DFT results

1. Ti4NbN4 (I4/m): r2SCAN DOS at EF 0.43 per eV per atom
2. monoclinic RbY(SO₄)₂ (P2/c): r2SCAN average volume per atom 14.5 Å³/atom
3. trigonal AlPaGeO₆ (P3̄1c): r2SCAN r2SCAN band gap without spin-orbit coupling 3.13 eV
4. cubic Hf₂FeCo (Fm3̄m): r2SCAN DOS at EF with SOC 0.42 per eV per atom, atomisation energy per atom including spin-orbit effects 5.61 eV per atom
5. rhombohedral Pt₂BrCl (R3m): HSE06 calculated smallest direct gap 1.66 eV, calculated band gap including spin-orbit coupling 1.52 eV, calculated direct gap Eg,dir with spin-orbit coupling included 1.68 eV
6. monoclinic Ca₃Co₂O₇ (Cc): r2SCAN+U calculated smallest direct gap 0.68 eV
7. orthorhombic Ba₈IrPd₃ (C222): r2SCAN (remark: metallic, and in good metals electrons carry most of the heat) ratio of bulk modulus to shear modulus 1.95, longitudinal wave speed cL 2.29 km/s, shear sound velocity 1.26 km/s, mean sound velocity vm 1.41 km/s, θD 117 K, minimum lattice thermal conductivity κ_min 0.21 W/m·K
8. rhombohedral MgRh₂Sn₄ (R3̄m): r2SCAN (remark: metallic, and in good metals electrons carry most of the heat) ratio of bulk modulus to shear modulus 2.49, longitudinal wave speed cL 4.03 km/s, shear sound velocity 2.06 km/s, mean sound velocity vm 2.31 km/s, θD 245 K, minimum lattice thermal conductivity κ_min 0.58 W/m·K